At the DFT-r2SCAN level, the (0001) face of RbYO2 (rubidium yttrium oxide) (R-3m) shows a γ_surf of 0.62 J/m2. At the DFT-r2SCAN level, intermetallic Th5Rh2 (C2/c) shows an electrical resistivity due to phonon scattering at 300 K in the direction of highest conductivity, calculated with r²SCAN of 110.74 uOhm cm. According to DD-RSH-CAM, Ca4OF6 (P42/nmc) has a computed band gap of 9.23 eV. At the G0W0@r2SCAN level, ZrTe (P-6m2) shows a G0W0 electron lifetime at 2 eV of 6.8 fs, an electron λ_inel (2 eV, G₀W₀) of 2.8 nm, an electron λ_inel (5 eV, G₀W₀) of 1.0 nm, a G0W0 quasiparticle lifetime of holes 2 eV below the Fermi level of 7.2 fs and an inelastic mean free path (IMFP) of 2 eV holes from G₀W₀ of 2.8 nm.